DFT results

a 6-atom W cluster on θ-TaN(0001), with a full layer of NH in the places of the next N
functional: GGA-PBEsol
remark: an idealized termination; the same calculation in r2SCAN+rVV10 missed its lab check; reactions weren't searched for, so a lower one may exist
energy of a form that breaks surface bonds, relative to the lowest intact form: -8.48 eV